We ran r2SCAN+SOC on ZnTiZr (I4mm) and found that its D(E) averaged from about 0.2 eV below to about 0.2 eV above EF is 0.935 states/eV per atom and its ⟨vF⟩ is 2.952 10⁵ m/s.
When GaLa₂Se (R3̄m) is calculated with r2SCAN+SOC, the D(E) averaged from about 0.2 eV below to about 0.2 eV above EF is 0.494 states/eV per atom.
We ran r2SCAN meta-GGA on IrV₄ (C2/m) and found that its D(E) averaged from about 0.2 eV below to about 0.2 eV above EF is 0.652 states/eV per atom.
We ran DFT-LDA on Ag₂Ca₃Si (P4/mmm) (fixed Ca₃Ag₂Ga cell) and found that its D(E) averaged from about 0.2 eV below to about 0.2 eV above EF is 0.482 states/eV per atom.